Computed values

Calculations on rock-salt LaSe in Fm-3m with r2SCAN+rVV10 yield an E_form of -2.3 eV atom⁻¹. Experimentally, it has a formation enthalpy of -398.5 kJ/mol (298 K).
With r2SCAN, we obtain for HgNiO2 in R-3m a density of 9.51 g cm⁻³, an E_hull (compound itself excluded from the hull) of 12 meV atom⁻¹ and a cohesion energy of 3.48 eV atom⁻¹.
Calculations on ScIn7Ga24O48 in Cm with B3LYP yield a density of 5.62 g cm⁻³ and an E_hull (compound itself excluded from the hull) of 91 meV atom⁻¹.
Calculations on Nd2MgIr2 in P4/mbm with r2SCAN (remark: 4f moments left out) yield a magnetic moment per atom of 0.0 Bohr magnetons per atom.
Calculations on Hf7O32WZr8 in I-42m with r2SCAN yield an E_form of -3.6 eV atom⁻¹.
With r2SCAN+D4, we obtain for the (0001) Bi4S2Se surface in R-3m a γ_surf of 0.2 J m-2.
With r2SCAN+rVV10, we obtain for CCaMn in P42/nnm a magnetic moment per atom of 0.0 Bohr magnetons per atom.
With r2SCAN+rVV10, we obtain for AsAuI in Cmcm a volume of 29 Å³ per atom.
Calculations on Na at an interstitial site in monteponite (CdO) with the study of a defect (r2SCAN, against HSE06's band edges) yield a defect formation energy at mid-gap under the most favorable growth conditions of 1.96 eV and an energy to form the interstitial from its elemental reservoir at a mid-gap Fermi level of 1.09 eV.
With r2SCAN, we obtain for Hg7Mg2 in P-3m1 an E_form of -0.1 eV atom⁻¹.
Calculations on Al2SiS in I-42d with HSE06 yield a magnetic moment per atom of 0.0 Bohr magnetons per atom.
Calculations on the (101) PdSmSn surface in Pnma with r2SCAN yield an electron work function of 3.2 eV.